Benchmark for Th7Pt3 (P63mc)

Band gap
- calculated, DFT (r2SCAN): 0.00 eV
- calculated, r2SCAN+rVV10: 0.00 eV
- measured: 0 eV (D10_2, a metal, no gap)